Simulation summary

When Y2Co7B3 (space group P6/mmm) is calculated with r²SCAN, the formation energy is -0.31 eV per atom.